the gas-phase reaction Hf(CH3O)3Cp + B(OH)(OSiH3)2 → Hf(OB(OSiH3)2)(CH3O)3 + CpH, second reactant: a molecular model of boron's hydroxyl; surface modeled: silica
functional: r2SCAN-D4//ωB97X-D3(BJ)
remark: not checked against measurements; another of the model's groups binds in the highest saddle, which may lie too low; part of the path wasn't followed, so the barrier may be higher
enthalpic barrier at 298 K from infinitely separated reactants along the singlet reaction path: 31.4 kJ mol⁻¹

gas-phase protolysis Rh(cod)Cp + CH3OH → Rh(CH3O)(cod) + CpH, cod: 1,5-cyclooctadiene
functional: PW6B95-D3(BJ)//ωB97X-D3(BJ)
remark: the same calculation in ωB97M-V missed its lab check on activation energies; the saddle lies below the separated products
enthalpic barrier at 298 K from infinitely separated reactants along the singlet reaction path: 113.3 kJ mol⁻¹